First-principles data

SnGeSe2 in Pmn21; r²SCAN+rVV10 (remark: doubtful: it includes the strain energy of another functional's geometry); formation energy -0.34 eV/atom
Mn2PdZn in P4/mmm; SevenNet-0 (machine-learned potential); formation energy -0.12 eV/atom
AgNi2SbO4 in P4/nmm; PBE+U; formation energy -1.06 eV/atom
Au3In2Ag in C2/m; PET-OMAD-S (machine-learned potential) (remark: doubtful: it relaxed to a cell whose proportions differ from the given one's by over 8%); formation energy -0.06 eV/atom